Calculations on SnPdNi2O5 [P21, no. 4] with r²SCAN+U+rVV10 yield an E_f of -1.2 eV atom⁻¹.

Calculations on MnYGeO5 [C2/c, no. 15] with r2SCAN meta-GGA yield an E_f of -2.6 eV atom⁻¹.

Calculations on Pt2YCa [Cmcm, no. 63] with revTPSS yield an E_f of -0.9 eV atom⁻¹.

With r2SCAN meta-GGA, we obtain for GaCuPt2Fe4 [I4/mmm, no. 139] an E_f of -0.2 eV atom⁻¹.

With r²SCAN+rVV10, we obtain for SnTa4As5 [P1, no. 1] an E_f of -0.5 eV atom⁻¹.

With r2SCAN meta-GGA, we obtain for A15 triniobium germanide an E_f of -0.3 eV atom⁻¹.

With r²SCAN+rVV10, we obtain for Ni3AgAs3 [P2/m] an E_f of -0.2 eV atom⁻¹.

With r2SCAN meta-GGA, we obtain for Ga2PtCaO5 [P21/m, no. 11] an E_f of -2.0 eV atom⁻¹.

Calculations on MnZr3N5 [P21/c] with r2SCAN meta-GGA yield an E_f of -1.4 eV atom⁻¹.

With r2SCAN meta-GGA, we obtain for Ag2AlSn3Ge3 [Pmma] an E_f of 0.0 eV atom⁻¹.

Calculations on Ir3O5 [Pmn21, no. 31] with r2SCAN meta-GGA yield an E_f of -0.8 eV atom⁻¹.

Calculations on Cr2VO5 [P-1] with r2SCAN meta-GGA yield an E_f of -2.5 eV atom⁻¹.

With r2SCAN meta-GGA, we obtain for Cu3LaO6 [R-3, no. 148] an E_f of -1.3 eV atom⁻¹.

Calculations on Mo5SrO8 [P21/c, no. 14] with r2SCAN meta-GGA yield an E_f of -2.2 eV atom⁻¹.

Calculations on Sn3S5 [P21/m] with r²SCAN+rVV10 yield an E_f of -0.5 eV atom⁻¹.

With r²SCAN+rVV10, we obtain for Ti2CN4 [P-1, no. 2] an E_f of -1.1 eV atom⁻¹.

Calculations on SrCa2BiN3 [P21/m] with r2SCAN meta-GGA yield an E_f of -0.8 eV atom⁻¹.

With r²SCAN+U, we obtain for ZrRhMnO5 [P21/c, no. 14] an E_f of -2.3 eV atom⁻¹.

With r²SCAN+U, we obtain for VIrO3 [Pm, no. 6] an E_f of -1.7 eV atom⁻¹.

Calculations on RuAgS3 [P21, no. 4] (non-spin-polarized) with r²SCAN+rVV10 yield an E_f of -0.4 eV atom⁻¹.

Calculations on SnAlNi3 [P2/m, no. 10] with r2SCAN meta-GGA yield an E_f of -0.4 eV atom⁻¹.

Calculations on Pd3CoS [R-3c, no. 167] with DFT (PBEsol) yield an E_f of -0.2 eV atom⁻¹.

Calculations on HgCuPu [Imma, no. 74] with r2SCAN meta-GGA yield an E_f of -0.1 eV atom⁻¹.

Calculations on RuAlO3 [P2/c, no. 13] with r2SCAN meta-GGA yield an E_f of -2.1 eV atom⁻¹.

Calculations on Be2La2GeSi [P63mc, no. 186] with r2SCAN meta-GGA yield an E_f of -0.7 eV atom⁻¹.

With r2SCAN meta-GGA, we obtain for Ta3YN6 [P21/c, no. 14] an E_f of -1.4 eV atom⁻¹.

With r²SCAN+rVV10, we obtain for PtZr2Sb4 [I4/mmm, no. 139] an E_f of -0.4 eV atom⁻¹.

With r2SCAN meta-GGA, we obtain for Y2Mg2O5 [P-3m1] an E_f of -3.4 eV atom⁻¹.

With r2SCAN meta-GGA, we obtain for Pt2MnLi [P4/mmm, no. 123] an E_f of -0.6 eV atom⁻¹.

With HSE06+D3, we obtain for WHgI6 [P-1, no. 2] an E_f of -0.1 eV atom⁻¹.

Calculations on HfInZnN3 [R3m, no. 160] with r2SCAN meta-GGA yield an E_f of -0.8 eV atom⁻¹.

With r²SCAN+rVV10, we obtain for CoAs [P4/nmm] an E_f of 0.0 eV atom⁻¹. Experimentally, CoAs (Pnma) has a formation enthalpy of -40.6 kJ/mol, or -0.21 eV/atom (298.15 K).